## bare Cu(111) vs. a-HfO2 (6.7 OH/nm²), initial uptake of tetrakis(tert-butoxo)hafnium after the inhibitor acetylacetone (enol) (100 Pa; a layer with a one-molecule gap in each cell wherever it stays), p_precursor = 10 Pa
transition-state theory on rev-vdW-DF2//r²SCAN+rVV10 (no better than guessing on published processes) results
remark: this method missed its lab check on sticking probabilities; first steps on ideal surfaces, not a film's selectivity; one patch of a glass that a learned potential made; this approach missed its lab check on selectivity; uptake on Cu(111) may be too high; uptake on HfO2 is rough
log10 of the uptake rate ratio of Cu(111) to HfO2 at 150 °C: 21.5